Computed values

DFT (r2SCAN) run on orthorhombic ZnGe₂(NH₃)₂(CH₃)₂S₄(100) (I2₁2₁2₁) finished: surface energy = 0.15 J/m2
r2SCAN+rVV10 run on triclinic Cu1 H9 In4 O12(010) (P1) finished: surface energy = 0.92 J/m2
DFT (r2SCAN) run on orthorhombic ZnSiN₂(100) (Pna2₁) finished: surface energy = 2.14 J/m2
DFT (r2SCAN) run on tetragonal Al5 Cr1 Ti2(113) (P4/mmm) finished: surface energy = 1.70 J/m2
DFT (r2SCAN) run on hexagonal Mn1 Sb2 Ti3 Zr3(213̄0) (P6̄2m) finished: surface energy = 1.56 J/m2
DFT (r2SCAN) run on PrZn3 (Pnma), (101) surface finished: surface energy = 1.12 J/m2
DFT (r2SCAN) run on tetragonal O4 Re1 Sr2(110) (P4/n) finished: surface energy = 0.95 J/m2
DFT (r2SCAN) run on K2NiF4-type Ca2GeO4 (I4/mmm), (101) surface finished: surface energy = 1.25 J/m2